First-principles data

Within DFT (r2SCAN), a Zn atom (neighbours O at 1.89, 1.99, 2.02 and 2.04 Å; nearest metal In at 3.03 Å; 5.02 Å from the defect) at an O vacancy holding one H (charge 0; as H on metal; the missing O was bonded to 2 In and 2 Zn; nearest metals Zn at 1.9 Å, In at 2.0 Å, Zn at 2.0 Å, In at 2.5 Å and In at 3.5 Å) in amorphous 2:1:3 indium-gallium-zinc oxide (remark: a learned potential made the glass; it may ionize in a larger cell; this form is never the stable one in HSE06) is found to have a local s spin magnetization inside the PAW sphere of 0.006 electrons, a l = 1 projected spin population in the atom's PAW augmentation sphere of 0.005 electrons and a spin-up minus spin-down d occupation in the atom's PAW sphere of 0.000 electrons.